compound & space group & case & functional & remark & substitution energy E$_{sub}$ [eV] \\
\hline
Pd$_{2}$Pt & P$\bar{3}$m1, trigonal & Co replacing Pt (CoPt), substituted fraction x = 1/9 & MACE-MPA-0 (machine-learned potential) & - & 0.00 \\
ordered Ge$_{0.5}$SiSn$_{0.5}$C & P3m1, trigonal & N replacing C (NC) (next to 4 Si), substituted fraction x = 1/8 & DFT-r2SCAN & - & -1.17 \\
beta-Li$_{3}$O$_{4}$P & - & Sn replacing P (SnP), substituted fraction x = 1/4 & DFT-PBE & - & 7.24 \\
ordered Mg$_{0.5}$Zn$_{0.5}$Se & R$\bar{3}$m, rhombohedral & Br replacing Se (BrSe), substituted fraction x = 1/26 & optB88-vdW & doubtful: it includes the strain energy of another functional's geometry & -1.06 \\
MoNiO$_{6}$Sr$_{2}$ & I4/m, tetragonal & Fe replacing Ni (FeNi), substituted fraction x = 1/4 & DFT-PBEsol & doubtful & -0.93 \\
InSb & Cmcm & Sn substituting for In (next to 6 Sb), 1 in 12 & r2SCAN+SOC & doubtful: it includes the strain energy of another functional's geometry & 0.34 \\
ordered In$_{0.2}$Al$_{0.8}$As$_{0.8}$Sb$_{0.2}$ & Imm2, orthorhombic & Zn replacing Al (ZnAl) (site 2 of 4), substituted fraction x = 1/12 & DFT-PBEsol & doubtful: it includes the strain energy of another functional's geometry & 0.94 \\
ClGaTe & - & Si replacing Ga (SiGa) in a sheet, substituted fraction x = 1/12 & SevenNet-l3i5 (machine-learned potential) & - & 0.65 \\
ZrN & P63/mmc & Nb substituting for Zr, 1 in 18 & PET-OMAD-S (machine-learned potential) & - & 1.14 \\
ordered Ba$_{0.5}$Sr$_{0.5}$Al$_{4}$ & C2/m, monoclinic & In replacing Al (InAl) (site 3 of 3), substituted fraction x = 1/24 & SCAN & doubtful: it includes the strain energy of another functional's geometry & -0.23 \\
cubic GeMg$_{2}$ & - & Ag replacing Mg (AgMg), substituted fraction x = 1/32 & PET-OMat-S (machine-learned potential) & - & 0.48 \\
LuO$_{7}$ScSi$_{2}$ & C2, monoclinic & N replacing O (NO) (site 3 of 4), substituted fraction x = 1/21 & DFT-PBEsol & - & 5.17 \\
ordered SnS$_{0.5}$Se$_{1.5}$ & P2/m, monoclinic & P replacing S (PS), substituted fraction x = 1/4 & optB88-vdW & doubtful: it includes the strain energy of another functional's geometry & 2.00 \\
Ge$_{2}$Si$_{5}$ & Imm2, orthorhombic & P replacing Ge (PGe) (site 4 of 4), substituted fraction x = 1/8 & DFT (LDA) & doubtful: it includes the strain energy of another functional's geometry & 0.15 \\
InNaSe$_{2}$ & R$\bar{3}$m, rhombohedral & S replacing Se (SSe), substituted fraction x = 1/14 & SevenNet-l3i5 (machine-learned potential) & - & -0.10 \\
wurtzite CSi & - & Al replacing Si (AlSi), biaxial ε$_{∥}$ = -0.75% on (0001), doping level 1/18 & DFT-PBEsol & - & 1.79 \\